Calculated properties

PET-OMat-S (machine-learned potential) gives BaCoS2O8 (C2/m) (remark: doubtful: the cell is unstable against strain in DFT) a B0 of 52 GPa. HSE06+D3 predicts that beryllium sulfide (P-3m1) has a calculated direct gap Eg,dir of 5.854 eV. DFT-LDA gives In4PSb3 (P3m1) a N(E) within ~0.2 eV of EF of 0.059 states/eV per atom. hybrid DFT (HSE06) predicts that In4Al2AsSb5 (P3m1) has a calculated energy gap of 0.30 eV.